Calculated properties

trigonal K3LuV2O8 (space group P-3m1)
functional: r2SCAN shifted to the HSE06 gap
direct absorption onset at α = 1 μm⁻¹: 5.11 eV
calculated optical absorption onset relative to Eg: 0.12 eV
direct absorption onset at α = 10 μm⁻¹: 5.34 eV
absorption coefficient at 589 nm from direct transitions: 0.00 per μm
ideal solar conversion efficiency of a 0.5 micron thick PV cell without phonon-assisted absorption: 0.0 %